First-principles data

compound & symmetry & case & theory & remark & result \\
\hline
fluorinated monoclinic HfO2(-111), with 18.3 F per nm² & - & surface Hf atom (bonded to 5 F and 2 O, and to C of the adsorbate; 0.8 Å below the adsorbate-free surface's top heavy atom) beside intact adsorbed MgCp2, coverage 0.76 per nm² & r2SCAN ΔSCF on r2SCAN+rVV10 geometries & its lab check passed, but had no case like this; the surface is metastable, as it has a lower form; partly dissociated, with a bond stretched by over 18%; a bond of the surface opens; less sure, as electrons probably drifted into a level that the hole pulls down; less sure for a transition metal in a compound & core-level Hf 4f7/2 binding-energy shift (relative to the substrate's own line) 1.38 eV; final-state (screening) part of the Hf 4f7/2 shift (relative to the substrate's own line) 0.05 eV \\
Ni(111) bearing 4.8 terrace Cl per nm² & - & etch step *NiCl + *Cl → NiCl2(g) (the Ni is an adatom, and takes Cl from the terrace), 0.83 nm² cell & r2SCAN+rVV10 & the saddle may be that of another motion & Ni-Cl distance at the transition state (a bond that the reaction forms) 3.51 Å; Ni-Cl distance at the transition state (a bond that the reaction breaks, shorter of two) 2.25 Å; Ni-Cl distance at the transition state (a bond that the reaction breaks, longer of two) 2.89 Å; lower bound on the transition state's imaginary frequency 85 cm-1 \\
amorphous InGaZnO4 with 6.9 OH per nm² & - & band of the O-H stretch of weakly hydrogen-bonded OH bonded to two Zn (one mode per cell) at the reacting site after the step O-H* + MoO2Cl2 → O-MoO2Cl* + HCl, 1.2 nm² cell & rev-vdW-DF2 & one small patch, and a learned potential made the glass; the product may have lower forms & mean length of the stretching bonds 0.977 Å \\
wurtzite GaN & P63mc & Fe on Ga's site next to Mg on Ga's site, charge -1, spin 5/2, about Cs symmetry, nucleus: Ga with 4 N at 1.94 to 1.95 Å, 3.19 Å from the atom with the most spin, mean of 2 alike & HSE06 & - & quadrupole coupling eQVzz/h of ⁶⁹Ga 1.42 MHz; field-gradient asymmetry η 0.25; net spin on the atom (in its Voronoi cell) 0.008 electrons; net s spin on the atom (in its PAW sphere) 0.002 electrons; net p spin on the atom (in its PAW sphere) 0.004 electrons; net d spin on the atom (in its PAW sphere) 0.003 electrons \\